## model SiOCH: methylated a-SiO2, 2.8 Si-CH3 nm⁻², 1.4 OH nm⁻², inhibitor layer of FC6H4NH2 (bound by FC6H4NH2 → C6H5NF* + H*, opening a bond of the surface), A = 1.45 nm², θ = 0.7 molecules nm⁻²
r2SCAN+rVV10 results
remark: one patch of a glass that a learned potential made; the slab may have a lower form; this layer may not form
⟨d(N–Si)⟩ for bonds to the surface: 1.72 Å
mean Bader charge summed over the atoms of a molecule's largest adsorbed fragment: -0.80 e
change in the surface-normal dipole moment per cell compared with the uninhibited surface, positive if its positive end is on the vacuum side: -0.07 e Å